DFT results

| formula | space group | case | method | remark | ²⁹Si isotropic hf coupling (Axx + Ayy + Azz)/3 [MHz] | silicon-29 dipolar hyperfine coupling constant (A∥ − A_iso)/2 [MHz] |
|---|---|---|---|---|---|---|
| 4H-SiC | P63mc | B on Si's site next to Ge on Si's site, 4H polytype, charge 0, spin 1/2, on the hexagonal site of Si and the hexagonal site of Si, about C1 symmetry, nucleus: Si with 4 C at 1.86 to 1.90 Å, 1.86 Å from the atom with the most spin | PBEsol on HSE06 geometries | the isotropic part lacks core polarization | 18.5 | 0.29 |